compound	system	method	remark	length of the new Hf-O bond in the product [Å]
amorphous Ta2O5 with a surface OH density of 4.7 nm⁻²	reaction O-H* + Hf(NEtMe)4 → O-Hf(NEtMe)3* + HNEtMe (first ligand exchange), 1.27 nm² supercell	r²SCAN+rVV10	one patch of a glass that a learned potential made	2.12